DFT results

Br6 Cs2 Hg1 Sn1 [R-3, No. 148]
functional: SevenNet-0 (machine-learned potential)
remark: without LO-TO splitting
highest zone-center phonon: 113 cm⁻¹

Au2 Ga2 Sn1 Sr1 [P-3m1, No. 164]
functional: PBEsol
remark: without LO-TO splitting
highest zone-center phonon: 169 cm⁻¹

S1 Se3 Te1 Zn5 [R3m, No. 160]
functional: MACE-MPA-0 (machine-learned potential)
remark: without LO-TO splitting
highest zone-center phonon: 291 cm⁻¹

SrPdAl3 [I4mm]
functional: PBEsol
remark: without LO-TO splitting
highest zone-center phonon: 312 cm⁻¹

Nb1 Se6 Zr2 [C2/m, No. 12]
functional: rVV10
remark: without LO-TO splitting
highest zone-center phonon: 252 cm⁻¹

Au1 Cu4 [I4/m, No. 87]
functional: EAM (force field)
remark: without LO-TO splitting
highest zone-center phonon: 229 cm⁻¹

Ga1 I5 Na4 [C2/m, No. 12]
functional: PET-OMat-S (machine-learned potential)
remark: without LO-TO splitting
highest zone-center phonon: 139 cm⁻¹

Al3 Co1 Ru2 [P4/nmm, No. 129]
functional: PBEsol
remark: without LO-TO splitting
highest zone-center phonon: 375 cm⁻¹

Ge1 La1 N1 Ni1 [P4/nmm, No. 129]
functional: MACE-MPA-0 (machine-learned potential)
remark: without LO-TO splitting
highest zone-center phonon: 468 cm⁻¹

Ba1 Gd1 O2 [R-3m, No. 166]
functional: SevenNet-l3i5 (machine-learned potential)
remark: without LO-TO splitting
highest zone-center phonon: 373 cm⁻¹

Cu2 Ni3 Sn2 [Cm, No. 8]
functional: MACE-MPA-0 (machine-learned potential)
remark: without LO-TO splitting
highest zone-center phonon: 260 cm⁻¹

Hf1 Se6 Ti2 [P-31m, No. 162]
functional: rVV10
remark: without LO-TO splitting
highest zone-center phonon: 257 cm⁻¹